La2AgInSb4 [P-4m2], at 6 GPa by r²SCAN => computed VBM–CBM gap 0.00 eV
ZrMoSi2 [Pmm2] by SevenNet-l3i5 (machine-learned potential) (remark: doubtful: it relaxed to a cell whose proportions differ from the given one's by over 8%) => cell volume per atom 16.8 Å³/atom
tetragonal Al1 N2 Sc1 [P4/mmm], under biaxial strain of -1.5% in the (100) plane by HSE06 => computed VBM–CBM gap 1.73 eV
cubic Ca1 In2 [Fd-3m] by r²SCAN => cell volume per atom 27.0 Å³/atom
rhombohedral Au1 In1 P2 [R3m] by PET-OMAD-S (machine-learned potential) => enthalpy of formation 0.07 eV/atom
trigonal Al2 Ga1 N4 Y1 [P3m1] by PBEsol => volumetric mass density 4.514 g/cc, ⟨d_NN⟩ 1.947 Å, a-axis length 3.273 Å, unit-cell edge length c 10.65 Å, average nearest-neighbor distance at the 4-coordinate Y site 2.166 Å
CO2 [R32] by PBE => lowest zone-center optical phonon frequency (negative if imaginary) -229.2 cm-1, ε_∞ (isotropic average) 2.860, static refractive index n(0) averaged over directions 1.691, birefringence Δn (n_e − n_o) 0.070; vs experiment: CO2 (solid, Pa-3): refractive index = 1.41 (at 589 nm)
monoclinic Al1 In3 N4 [Pc] by LDA => cell volume per atom 13.8 Å³/atom